optB86b-vdW run on monoclinic ditantalum pentoxide (C2/m) finished: conduction-band effective mass = 0.75 m₀
DFT-PBE run on indium monoantimonide, +1.2% uniaxial strain along [111] finished: length of lattice vector a = 6.651 Å, crystal density = 5.341 g/cc, mean NN distance = 2.876 Å, shortest Sb–neighbor distance in the first coordination shell = 2.876 Å, longest Sb–neighbour distance in the first coordination sphere = 2.891 Å, average transverse strain = -0.254 %; vs experiment: unstrained InSb (F-43m): density = 5.76 g/cm³ (solid at its melting point); unstrained InSb (cubic, F-43m): a = 6.48 Å
RPBE run on MgSiNSb (P3m1) (remark: doubtful: the gap is so narrow that the bands may be inverted) finished: conduction-band effective mass = 0.28 m₀
DFT-PBEsol run on orthorhombic anhydrous cadmium sulfate (Cmcm), on the lattice of CaSO4 finished: mean NN distance = 1.631 Å, avg. NN distance at the Cd site (8 neighbors) = 2.445 Å